formula; space group; system; method; remark; result
Ga3Mg3PdPt2; P31m; -; DFT-HSE06; -; density of states N(E) averaged over approximately E_F ± 0.4 eV 0.272 states/eV per atom
Ga2InPd8; Immm; substitutional gold impurity at the palladium site (next to 2 Ga, 2 In and 7 Pd), 1/24 substitution; optPBE-vdW; doubtful: it includes the strain energy of another functional's geometry; substitution energy E_sub 0.12 eV
hexagonal ditantalum nitride; P-31m; substitutional scandium impurity at the tantalum site, 1/18 substitution; DFT-r2SCAN; -; substitution energy E_sub -0.92 eV
Ba2F6Ni (10-10) surface; P-3m1; 9.9 Å thick film; LDA+U; doubtful: it includes the strain energy of another functional's geometry; surface energy σ 0.93 J/m²
TaFeCo4; F-43m; neutral Ta vacancy, 24-atom cell, from the pure elements; DFT-PBEsol; -; energy of formation 4.39 eV
Ge2IrPd (100) surface; Pmn2_1; 5.4 Å thick film; DFT-PBEsol; -; surface energy σ 1.67 J/m²
WMoO6; Pm; sheet, 1 layer; HSEsol; -; calculated direct band gap 3.458 eV
CdHg3S4; Pmn21; Au substituting for Cd, 1 in 4; DFT-PBEsol; doubtful; "cell spin magnetic moment 0.466 μ_B; maximum local spin moment 0.094 μ_B"
CNZr4 (110) surface; I4_1md; 8.1 Å thick film; v2-sregTM; -; work function 3.22 eV
Ca3MgO12Ti4; Pm; -; BEEF-vdW; -; calculated energy gap 2.51 eV
Hf2Sn2S5Se3; Pm; -; rVV10; -; heat of formation -0.96 eV atom⁻¹
Br2ClTl3; Immm; -; DFT-HSE06; -; calculated direct band gap 3.082 eV